DFT results

interstitial O near the interface of a-SiO₂ on a-InGaZnO₄ (interface model 2), in amorphous InGaZnO₄, 1.1 Å from interface 2, coordinated by 2 In and 1 Zn in charge state +2 and by 2 In and 1 Zn in charge state -2 by HISS (remark: one site in one model; the glass itself may hold the carrier; the defect moves or rebonds away from this site; the same calculation in HSE06 missed its lab check) → (+2/+1) charge transition level above the a-InGaZnO₄ VBM 0.90 eV
Fe on Ga's site near the interface of amorphous Al2O3 on amorphous InGaZnO4, 2.3 Å into the amorphous InGaZnO4 from interface 1 by HSE06 hybrid DFT (remark: one site in one model; this method missed its lab check) → (+1/0) charge transition level above the a-InGaZnO₄ VBM 1.23 eV